When W in an interstitial position (W$_{\mathrm{i}}$) in wurtzite gallium mononitride (total magnetic moment 2 μB for q = +2 and 1 μB for q = +1, metastable configuration at q = +2) is calculated with DD-r2SCAN (remark: such values missed their lab check), the relaxation energy (charge +2, from the geometry of charge +1) is 1.28 eV, the Huang Rhys factor (charge +2, from the geometry of charge +1) is 54, the effective phonon energy (charge +2, along the +2/+1 configuration coordinate) is 22 meV, the relaxation energy (charge +1, from the geometry of charge +2) is 0.78 eV, the Huang Rhys factor (charge +1, from the geometry of charge +2) is 35 and the effective phonon energy (charge +1, along the +2/+1 configuration coordinate) is 19 meV. When gaseous In(tBu)3⁻ (doublet, anion of: tris(tert-butyl)indium) is calculated with ωB97X-D3(BJ), the zero-point energy is 9.820 eV. We ran PBE0-D3(BJ)/SMD//B3LYP-D4 on the aqueous cleavage of the Si-Si bond of Si(OH)3-SiH3 (a cluster model of silicon) by HF (1 further explicit water, etchant at 1 mol/L, associative path) (remark: this method missed its lab check) and found that its Gibbs energy barrier at 25 °C (largest rise from the reactants or any minimum reached first) is 99.6 kJ/mol and its log10 of the Eyring rate per bond in s⁻¹ (25 °C, 1 mol/L of etchant) is -4.7. When the (211) surface of Cu [Fm-3m] (15.3 Å slab, relaxed in the 1×1 cell, cut between atomic planes 0.73 Å apart) is calculated with r²SCAN, the work function is 4.51 eV. As measured, Cu (Fm-3m) has a work function of 4.46 eV (mean of literature values, contact potential). We ran PBEsol on layered hexagonal (held flat) AlN with Ga on 50% of the cation sites (stress-free, one quasi-random Al24Ga24N48 cell) (remark: not checked against measurements) and found that its energy relative to the wurtzite phase is 364.3 meV per formula unit. We ran RPBE//rev-vdW-DF2 on the dissociation of adsorbed C2 into 2 C adatoms on Si-terminated TaSi$_{2}$(10$\bar{1}$2) (remark: not checked against measurements; the surface itself rearranges) and found that its reaction energy (each species adsorbed separately) is 0.61 eV. We ran r2SCAN with spin–orbit coupling + Boltzmann transport with a constant mean free path on ZrCd [P4/nmm] (r2SCAN-relaxed structure) (remark: the same calculation in r2SCAN missed its lab check; a component's sign depends on the scattering that is assumed) and found that its ordinary weak-field Hall coefficient at 295 K (negative if electron-like) (field along a) is 4.03 ×10⁻¹⁰ m³/C, its ordinary weak-field Hall coefficient at 295 K (negative if electron-like) (field along c) is -0.189 ×10⁻¹⁰ m³/C and its ordinary weak-field Hall coefficient at 295 K (negative if electron-like) (averaged over directions) is 2.63 ×10⁻¹⁰ m³/C. We ran LAK on r2SCAN geometries on an H atom (neighbours Ga at 1.63 Å (which has 3 O), Zn at 1.73 Å (3 O); nearest O at 2.66 and 2.72 Å) at an O vacancy holding one H (charge +1; as H on metal; the missing O was bonded to 2 Ga and 1 Zn; nearest metals Ga at 1.7 Å, Zn at 1.8 Å, Ga at 2.8 Å, Zn at 3.4 Å and Ga at 3.7 Å) in InGaZnO$_{4}$ (amorphous, low density, 5.24 g/cm³) (remark: such values missed their lab check, which had only other elements; a learned potential made the glass; the structure isn't a minimum in HSE06; includes a lasting rearrangement of the glass) and found that its quadrupole coupling C_Q of ²H is 0.097 MHz and its field-gradient asymmetry η is 0.08. We ran r2SCAN-D4//ωB97X-D3(BJ) on the product complex of the gas-phase reaction Ru(C2H5)Cp(CO)2 + Si(NH2)4 → Ru(NH2)Cp(CO)2 + Si(NH2)3(CH2CH3) (singlet; second reactant: a molecular model of an amino group; surface modeled: silicon nitride) (remark: not checked against measurements) and found that its enthalpy at 298 K relative to the separated reactants is 64.2 kJ/mol. We ran HISS + one-dimensional multiphonon theory with HSE06 coupling on Ca substituting for Al (Ca$_{\mathrm{Al}}$) in alpha-aluminum(III) oxide (total magnetization (μB): 2 for q = +1, 1 for q = 0) (remark: the carrier changes its orbital on the way; from an extrapolated curve; such values missed their lab check badly, and real capture can be far faster) and found that its direct multiphonon capture cross-section at 300 K (hole capture at charge 0) is 4e-15 cm². We ran rev-vdW-DF2 on a layer of atomically adsorbed hydrogen on the (110) face of tetragonal MoSi$_{2}$ terminated by molybdenum and silicon (surface cell area 1.25 nm²) (remark: the surface itself rearranges) and found that its work function (16.8 per nm²) is 4.65 eV and its mean Bader charge per adsorbate (16.8 per nm²) is -0.39 e. We ran PBEsol ΔSCF on r2SCAN+rVV10 geometries on a C atom (in C3H6O; bonded to 3 H and C; one of 2 alike) of reacted acetone (turned into C4H9O (with CH3 from the slab, on Si)) on TMS-functionalized α-cristobalite SiO$_{2}$(101) with 2.4 O-TMS and 2.4 OH per nm² (adsorbate coverage of 0.61 per nm²) (remark: its lab check passed, but had no case like this; one of several forms of this termination; other products may be lower) and found that its core-level C 1s binding energy (from the vacuum level of the adsorbate-free surface, calibrated to one measured line) is 289.14 eV.